NaYV2O6 in Pmc21, double counting: following, bands: r2scan, kelvin: 600 by r²SCAN+DMFT at 600 K, paramagnetic → paramagnet's gap by DMFT 0.0 eV, paramagnet's largest lasting local moment along one axis by DMFT 0.50 μB, largest instantaneous local moment along one axis by DMFT 1.56 μB
VCrGaN in P6<sub>3</sub>mc, hexagonal, double counting: following, bands: pbesol, kelvin: 600 by PBEsol+DMFT at 600 K, paramagnetic → paramagnet's gap by DMFT 0.0 eV, lasting local moment by DMFT 1.96 μB, instantaneous local moment by DMFT 2.68 μB
FePd<sub>2</sub>Al<sub>3</sub> in P4/mmm, tetragonal, double counting: fixed, bands: r2scan, kelvin: 600 by r²SCAN+DMFT at 600 K with a fixed double counting, paramagnetic → paramagnet's gap by DMFT 0.0 eV, mass enhancement by DMFT 1.27, electronic heat capacity coefficient γ by DMFT, per formula unit 8.3 mJ/(mol K²), paramagnet's largest lasting local moment along one axis by DMFT 0.26 μB, largest instantaneous local moment along one axis by DMFT 1.58 μB
FeNb<sub>4</sub>Te<sub>4</sub> in Ibam, orthorhombic, double counting: fixed, bands: r2scan, kelvin: 600 by r²SCAN+DMFT at 600 K with a fixed double counting, paramagnetic → paramagnet's gap by DMFT 0.0 eV, mass enhancement by DMFT 1.30, largest instantaneous local moment along one axis by DMFT 1.82 μB
Nb<sub>3</sub>Mn in Pm-3n, cubic, double counting: fixed, bands: pbesol, kelvin: 300 by PBEsol+DMFT at 300 K with a fixed double counting, paramagnetic → paramagnet's gap by DMFT 0.0 eV, mass enhancement by DMFT 2.04, electronic heat capacity coefficient γ by DMFT, per formula unit 22.1 mJ/(mol K²), paramagnet's largest lasting local moment along one axis by DMFT 1.11 μB, largest instantaneous local moment along one axis by DMFT 2.54 μB
Th<sub>5</sub>FePd<sub>14</sub> in C2/m, monoclinic, double counting: fixed, bands: pbesol, kelvin: 600 by PBEsol+DMFT at 600 K with a fixed double counting, paramagnetic → paramagnet's gap by DMFT 0.0 eV, mass enhancement by DMFT 2.36, electronic heat capacity coefficient γ by DMFT, per formula unit 46.1 mJ/(mol K²), paramagnet's largest lasting local moment along one axis by DMFT 1.46 μB, largest instantaneous local moment along one axis by DMFT 2.12 μB
Li<sub>4</sub>Fe<sub>3</sub>CoAs<sub>4</sub> in Pban, orthorhombic by r²SCAN+DMFT at 600 K with a fixed double counting, paramagnetic → paramagnet's gap by DMFT 0.0 eV, largest instantaneous local moment along one axis by DMFT 2.05 μB, paramagnet's largest lasting local moment along one axis by DMFT 0.90 μB
Ti<sub>3</sub>Mn<sub>5</sub>Al in P6<sub>3</sub>/mcm, hexagonal, double counting: fixed, bands: pbesol, kelvin: 600 by PBEsol+DMFT at 600 K with a fixed double counting, paramagnetic → paramagnet's gap by DMFT 0.0 eV, mass enhancement by DMFT 1.40, electronic heat capacity coefficient γ by DMFT, per formula unit 34.8 mJ/(mol K²), paramagnet's largest lasting local moment along one axis by DMFT 0.53 μB, largest instantaneous local moment along one axis by DMFT 2.08 μB
CaFeN<sub>2</sub> in Fdd2, orthorhombic, double counting: following, bands: pbesol, kelvin: 600 by PBEsol+DMFT at 600 K, paramagnetic → paramagnet's gap by DMFT 0.0 eV, mass enhancement by DMFT 2.92, electronic heat capacity coefficient γ by DMFT, per formula unit 22.8 mJ/(mol K²), lasting local moment by DMFT 1.56 μB, instantaneous local moment by DMFT 2.4 μB
Ti<sub>6</sub>Mn<sub>6</sub>Fe<sub>3</sub>Ga<sub>2</sub>Si in P-3m1, trigonal, double counting: fixed, bands: pbesol, kelvin: 600 by PBEsol+DMFT at 600 K with a fixed double counting, paramagnetic → paramagnet's gap by DMFT 0.0 eV, mass enhancement by DMFT 2.38, electronic heat capacity coefficient γ by DMFT, per formula unit 174.0 mJ/(mol K²), paramagnet's largest lasting local moment along one axis by DMFT 1.14 μB, largest instantaneous local moment along one axis by DMFT 2.25 μB
La<sub>3</sub>FeTl in P6<sub>3</sub>/mmc, hexagonal, double counting: fixed, bands: r2scan, kelvin: 600 by r²SCAN+DMFT at 600 K with a fixed double counting, paramagnetic → paramagnet's gap by DMFT 0.0 eV, mass enhancement by DMFT 1.30, electronic heat capacity coefficient γ by DMFT, per formula unit 9.4 mJ/(mol K²), paramagnet's largest lasting local moment along one axis by DMFT 0.41 μB, largest instantaneous local moment along one axis by DMFT 1.78 μB
TaCo<sub>3</sub> in P6<sub>3</sub>/mmc, hexagonal, double counting: fixed, bands: r2scan, kelvin: 600 by r²SCAN+DMFT at 600 K with a fixed double counting, paramagnetic → paramagnet's gap by DMFT 0.0 eV, mass enhancement by DMFT 1.40, electronic heat capacity coefficient γ by DMFT, per formula unit 10.3 mJ/(mol K²), lasting local moment by DMFT 0.20 μB, largest instantaneous local moment along one axis by DMFT 1.41 μB
Ta<sub>2</sub>FeB<sub>2</sub> in P4/mbm, tetragonal, double counting: fixed, bands: pbesol, kelvin: 600 by PBEsol+DMFT at 600 K with a fixed double counting, paramagnetic → paramagnet's gap by DMFT 0.0 eV, lasting local moment by DMFT 1.55 μB, instantaneous local moment by DMFT 2.14 μB
BaCoN in Cmcm, double counting: following, bands: r2scan, kelvin: 600 by r²SCAN+DMFT at 600 K, paramagnetic → paramagnet's gap by DMFT 0.0 eV
YFe<sub>3</sub>Al<sub>2</sub> in P6/mmm, hexagonal, double counting: fixed, bands: r2scan, kelvin: 600 by r²SCAN+DMFT at 600 K with a fixed double counting, paramagnetic → paramagnet's gap by DMFT 0.0 eV
Co<sub>2</sub>PtCu<sub>2</sub> in Pmma, orthorhombic by r²SCAN+DMFT at 600 K with a fixed double counting, paramagnetic → paramagnet's gap by DMFT 0.0 eV, largest instantaneous local moment along one axis by DMFT 1.61 μB, paramagnet's largest lasting local moment along one axis by DMFT 0.83 μB